Simulation summary

r2SCAN on HSE06 geometries run on monoclinic HfO2, pair made of a Zr dopant on a Hf site and a Si dopant on a Hf site (Zr_{Hf}–Si_{Hf}), charge -1, spin 1/2, about C1 symmetry, nucleus: O with 1 Si at 1.67 Å and 2 Hf at 2.11 to 2.19 Å, 1.67 Å from the atom with the most spin (remark: in a test radical the isotropic part was over 25% off the all-electron value) finished: isotropic ¹⁷O hyperfine coupling a = -64.9 MHz, axial ¹⁷O hyperfine coupling b (A∥ = a + 2b) = -8.49 MHz